Calculated properties

## amorphous InGaZnO4 with 6.9 OH per nm², reaction O-H* + HfCp(NMe2)3 → O-Hf(C5H5)(NMe2)2* + HNMe2 (first ligand exchange), 1.16 nm² cell
transition-state theory on HSE06-D3(BJ)//r2SCAN+rVV10 results
remark: r2SCAN+rVV10 missed its lab check on barriers; a barrierless path may exist; a higher saddle may lie on the way; one patch of a glass that a learned potential made
log10 of the rate constant of crossing the barrier in s⁻¹ (from the adsorbed state, 100 °C): -4.6
log10 of the rate constant of crossing the barrier in s⁻¹ (from the adsorbed state, 200 °C): -1.3
log10 of the rate constant of crossing the barrier in s⁻¹ (from the adsorbed state, 300 °C): 0.8
log10 of the rate constant of crossing the barrier in s⁻¹ (from the adsorbed state, 400 °C): 2.3

## Si(100)-(2×1), with one H on each dimer atom, reaction Si-H* + VOCl3 → Si-VOCl2* + HCl (ligand exchange on a hydrogen-ended surface), 1.18 nm² cell
transition-state theory on rev-vdW-DF2//r2SCAN+rVV10 results
remark: not checked against measurements
log10 of the rate constant of crossing the barrier in s⁻¹ (from the adsorbed state, 300 °C): 1.4
log10 of the rate constant of crossing the barrier in s⁻¹ (from the adsorbed state, 400 °C): 3.1

## hydroxylated α-cristobalite SiO2(101) (single silanols, 4.9 OH/nm²), reaction O-Zr(NEtMe)(OH)2* + H2O → O-Zr(OH)3* + HNEtMe (co-reactant's ligand exchange; following O-H* + Zr(NEtMe)4 → O-Zr(NEtMe)3* + HNEtMe and then O-Zr(NEtMe)3* + H2O → O-Zr(NEtMe)2(OH)* + HNEtMe and then O-Zr(NEtMe)2(OH)* + H2O → O-Zr(NEtMe)(OH)2* + HNEtMe; the grafted Zr is bonded to one O and one OH of the surface), cell area 1.63 nm²
transition-state theory on r2SCAN+rVV10 results
remark: this method missed its lab check on barriers
log10 of the rate constant of crossing the barrier in s⁻¹ (from the adsorbed state, 100 °C): 10.7
log10 of the rate constant of crossing the barrier in s⁻¹ (from the adsorbed state, 200 °C): 10.9
log10 of the rate constant of crossing the barrier in s⁻¹ (from the adsorbed state, 300 °C): 11.1
log10 of the rate constant of crossing the barrier in s⁻¹ (from the adsorbed state, 400 °C): 11.2

## β-Si3N4(0001) with respective NH2 and NH surface densities of 6.0 and 6.0 nm⁻², reaction N-SiH(NMe2)2* + NH3 + NH3 → N-SiH(NH2)(NMe2)* + HNMe2 + NH3 (co-reactant's ligand exchange; following N-H* + SiH(NMe2)3 → N-SiH(NMe2)2* + HNMe2; the grafted Si is bonded to one NH of the surface), cell area 1.50 nm²
transition-state theory on HSE06-D3(BJ)//r2SCAN+rVV10 with a CCSD(T) cluster correction results
remark: r2SCAN+rVV10 missed its lab check on barriers
log10 of the rate constant of crossing the barrier in s⁻¹ (from the adsorbed state, 100 °C): -13.8
log10 of the rate constant of crossing the barrier in s⁻¹ (from the adsorbed state, 200 °C): -9.0
log10 of the rate constant of crossing the barrier in s⁻¹ (from the adsorbed state, 300 °C): -5.9
log10 of the rate constant of crossing the barrier in s⁻¹ (from the adsorbed state, 400 °C): -3.7

## otherwise bare Ge(001)-(2×1), reaction PHC(CH3)3* → PC(CH3)3* + H* (decomposition of an adsorbed fragment; the group's H moves to a surface Ge atom that is bonded to its site, and its P atom bonds to a surface Ge atom that is bonded to its site) at neighbouring atoms of two dimers in one row (Ge-PHC(CH3)3 and Ge-H), 2.56 nm² supercell
transition-state theory on RPBE//r2SCAN+rVV10 results
remark: r2SCAN+rVV10 missed its lab check on barriers
log10 of the rate constant of crossing the barrier in s⁻¹ (300 °C): 5.1
log10 of the rate constant of crossing the barrier in s⁻¹ (400 °C): 6.3
log10 of the rate constant of crossing the barrier in s⁻¹ (500 °C): 7.2

## hydroxylated α-Al2O3(0001) slab carrying 15.3 bridging OH groups per square nanometre, reaction O-H* + SiH2(NMe2)2 → O-SiH2(NMe2)* + HNMe2 (first ligand exchange), cell area 1.37 nm²
transition-state theory on r2SCAN+rVV10 results
remark: this method missed its lab check on barriers
log10 of the rate constant of crossing the barrier in s⁻¹ (from the adsorbed state, 100 °C): 5.0
log10 of the rate constant of crossing the barrier in s⁻¹ (from the adsorbed state, 200 °C): 6.5
log10 of the rate constant of crossing the barrier in s⁻¹ (from the adsorbed state, 300 °C): 7.4
log10 of the rate constant of crossing the barrier in s⁻¹ (from the adsorbed state, 400 °C): 8.0